Calculated properties

monoclinic ZrO$_2$ (zirconia) in No. 14, $\mathrm{Ge_{i}}$ diffusion, monoclinic, charge state 0 | DFT-r2SCAN | E$_m$ in the (1 0 0) plane: 2.63 eV | 3D migration energy E$_m$ (upper bound): 2.80 eV
Al$_2$O$_3$ (alumina), $\mathrm{N_{i}}$ diffusion, corundum, charge state -3 | DFT-r2SCAN (remark: this method missed its lab check) | energy barrier for migration in three dimensions: 2.48 eV
YOF in R-3m, Be migration by the interstitial mechanism, rhombohedral, charge +2 | DFT-r2SCAN | E$_m$ in the (0 0 1) plane: 0.78 eV | 3D migration energy E$_m$ (upper bound): 1.31 eV
SiGe, $\mathrm{Zn_{i}}$ diffusion, ordered zinc-blende, charge state +2 | RPA+ on r2SCAN's orbitals | energy barrier for migration in three dimensions: 0.35 eV
PbZrO3 in Amm2, Pb migration by the vacancy mechanism, charge: 2, path: the easiest | r2SCAN on a learned potential's paths | migration barrier: 2.90 eV
hexagonal BeO (beryllium oxide) in No. 186, $\mathrm{Fe_{i}}$ diffusion, wurtzite, charge state 0, unpaired electrons: 2 | DFT-r2SCAN | E$_m$ in the (0 0 1) plane: 0.56 eV | 3D migration energy E$_m$ (upper bound): 0.91 eV
orthorhombic Si$_2$N$_2$O (disilicon dinitride oxide) in No. 36, $\mathrm{Sb_{i}}$ diffusion, orthorhombic, charge state +1 | DFT-HSE06 | migration barrier along [0 0 1]: 1.01 eV
cubic InP (indium phosphide) in No. 216, $\mathrm{Na_{i}}$ diffusion, zinc-blende, charge state +1 | DFT-r2SCAN | 3D migration energy barrier E$_m$: 0.90 eV
BN, As migration by the interstitial mechanism, zinc-blende, charge +5 | RPA+ on HSE06's orbitals (remark: In r2SCAN a form with the displaced host atom further from the guest, or the host further rearranged, lies up to 1.0 eV below the lowest compact form; this method missed its lab check) | energy barrier for migration in three dimensions: 7.49 eV
tetragonal TiO$_2$ (titanium dioxide) in No. 141, vacancy-assisted diffusion of substitutional Ge on Ti sites, anatase, charge state -4 | DFT-r2SCAN (remark: The r2SCAN search in 96 sites also met a path whose top is at only about 2.0 eV) | E$_m$ in the (1 0 -1) plane: 2.42 eV | energy of the highest-lying transition state in which the impurity atom moves: 2.42 eV | 3D migration energy E$_m$ (upper bound): 2.56 eV
monoclinic HfZrO$_4$ (HZO) in No. 7, $\mathrm{Zn_{i}}$ diffusion, ordered ferroelectric, charge state +2 | DFT-r2SCAN | migration barrier along [1 0 0]: 1.59 eV | activation barrier for migration along the (0 1 0) plane (upper bound): 2.10 eV | 3D migration energy E$_m$ (upper bound): 3.04 eV
monoclinic HfO$_2$ (hafnium oxide) in No. 14, vacancy-assisted diffusion of substitutional Sr on Hf sites, monoclinic, charge state -6 | DFT-HSE06 (remark: The guest and the vacancy have formal charges of one sign, so they may repel, and be kept together only by the definition) | E$_m$ in the (1 0 0) plane: 3.16 eV
AlN, S migration by the interstitial mechanism, wurtzite, charge -2 | RPA+ on HSE06's orbitals (remark: r2SCAN's barrier changed by +0.35 eV from the smaller supercell to the larger, so it may not be converged in the cell's size; r2SCAN's value in the smaller cell, where this and the later corrections are taken, differs from the larger cell's by 0.38 eV; this method missed its lab check) | E$_m$ in the (0 0 1) plane: 1.18 eV
ZnO (zinc oxide), vacancy-assisted diffusion of substitutional N on O sites, wurtzite, charge state +1 | DFT-r2SCAN (remark: this method missed its lab check) | E$_m$ in the (0 0 1) plane: 1.49 eV
CaF2 in Fm-3m, In migration by the interstitial mechanism, fluorite-type, charge +3 | DFT-HSE06 (remark: r2SCAN's barrier changed by -0.52 eV from the smaller supercell to the larger, so it may not be converged in the cell's size; In r2SCAN a form with the displaced host atom further from the guest, or the host further rearranged, lies up to 0.4 eV below the lowest compact form; The lowest form's or the saddle's largest moves, in the smaller cell and then in HSE06, add up to over 0.8 Å, so HSE06's value is less sure) | 3D migration energy barrier E$_m$: 2.17 eV
Lu2Ru2O7 in Fd-3m, O migration by the vacancy mechanism, charge: -2, path: the easiest | HSE06 on a learned potential's paths | migration barrier: 0.68 eV
cubic barium zirconate, vacancy-mediated O self-diffusion, ion charge: -2, path: the easiest | r2SCAN on a learned potential's paths | migration barrier: 0.75 eV
cubic SiC (silicon carbide) in No. 216, $\mathrm{P_{i}}$ diffusion, 3C, charge state +3 | DFT-r2SCAN (remark: In r2SCAN a form with the displaced host atom further from the guest, or the host further rearranged, lies up to 0.5 eV below the lowest compact form) | 3D migration energy barrier E$_m$: 1.73 eV
SnO$_2$ (tin dioxide), $\mathrm{Ni_{i}}$ diffusion, rutile, charge state +2, unpaired electrons: 2 | DFT-r2SCAN (remark: By the program's test, r2SCAN's top is a crossing of two electronic states, and not a smooth saddle; this method missed its lab check) | migration barrier along [0 0 1]: 0.88 eV
C (carbon), $\mathrm{Mg_{i}}$ diffusion, diamond-cubic, charge state +2 | CCSD(T) embedded in RPA+ | energy barrier for migration in three dimensions: 2.12 eV
Si (silicon), vacancy-assisted diffusion of substitutional B on Si sites, diamond-cubic, charge state -1, unpaired electrons: 2 | CCSD(T) embedded in RPA+ (remark: The program warned of lost_moment; The region's orbitals weren't clearly set apart from the rest in both structures, so the two regions may not be alike; this method missed its lab check) | energy barrier for migration in three dimensions: 2.02 eV
GeO$_2$ (germanium dioxide), $\mathrm{Li_{i}}$ diffusion, rutile, charge state +1 | RPA+ on HSE06's orbitals (remark: In this method r2SCAN's two structures are level within 0.03 eV, so they probably aren't its own minimum and saddle, and its own barrier may be higher; this method missed its lab check) | migration barrier along [0 0 1]: 0.01 eV
cubic LaAlO3 in Pm-3m, La migration by the vacancy mechanism, charge: 3, path: the easiest | HSE06 on a learned potential's paths | migration barrier: 4.70 eV
hexagonal MoS$_2$ (molybdenum disulfide) in No. 194, $\mathrm{Si_{i}}$ diffusion, bulk 2H, charge state 0 | DFT-r2SCAN | E$_m$ in the (0 0 1) plane: 0.81 eV | 3D migration energy E$_m$ (upper bound): 2.47 eV